Crystal, Symmetry, Case, Theory, Strain energy [meV per atom], avg. in-plane stress (+ = tension) [GPa]
trigonal BeZnSeTe, "P3m1, trigonal", -1.5% (0001) biaxial strain, optB88-vdW, 4.996, -2.457
monoclinic SiGe, "Cm, monoclinic", "+1.6% (010) biaxial strain, out-of-plane dimension fixed", Tersoff (force field), 7.019, 3.174